Computed values

1. Ag2Bi4O6(CO3) (space group Fmm2): optB86b-vdW V/N 14.8 Å³ per atom
2. Ti3C2O2 (space group R-3m), spin-orbit: if heavy: r2SCAN lowest principal value of ρ_e-ph at 300 K from r2SCAN with any correction for spin-orbit interaction 48.67 micro-ohm cm, resistivity anisotropy ρ_max/ρ_min (r2SCAN, with any spin-orbit correction) 8.29, phonon-limited resistivity at 77 K from the Ziman formula (r2SCAN, including any spin-orbit correction) 3.26 micro-ohm cm, phonon-limited (1/ρ)(dρ/dT) at T = 300 K 0.489 % per K, Drude relaxation time at 300 K (r2SCAN, with any spin-orbit correction) 15.5 fs, plasma energy ħω_p calculated with r2SCAN, including any SOC shift 2.14 eV
3. KAuH3 (space group Cmmm), (111) surface: r2SCAN+rVV10 IP 4.03 eV
4. MgGa2GeSb4 (space group I-4): r2SCAN+rVV10 rigidity modulus 25 GPa, Young modulus 65 GPa
5. Ca3YSi4 (space group Pmm2): r2SCAN mass density 2.89 g/cm^3, energy above the convex hull of competing phases 24 meV/atom, cohesive energy of the solid 4.29 eV/atom, N(E_F) 0.41 per eV per atom
6. Cs3AgAl4O8 (space group Cmcm): r2SCAN κ_L along the highest-κ direction at 300 K (r2SCAN, BTE) 4.24 W/mK
7. InBO2 (space group R3c): r2SCAN net magnetic moment μ 0.00 μB/atom
8. ZnZr6Cl12 (space group R-3): r2SCAN V/N 24.7 Å³ per atom
9. FeCo10B3 (space group Fm-3m): phonons alone in PBEsol, with the spins held in order, at 300 K phonon-limited electron MFP at 300 K 15.5 nm, phonon contribution to the electrical resistivity at 300 K 39.12 micro-ohm cm
10. Sr2YSb3Te8 (space group C2/m): r2SCAN, of the electrons alone, at long wavelengths optical birefringence 0.956, refractive index (RI) 3.395
11. AgNiCoO4 (space group P-1): r2SCAN mass density 6.21 g/cm^3, cohesive energy of the solid 4.33 eV/atom
12. Ra3Sn2O5S2 (space group I4/mmm): r2SCAN+rVV10 mass density 7.81 g/cm^3, energy above the convex hull of competing phases 55 meV/atom, cohesive energy of the solid 4.93 eV/atom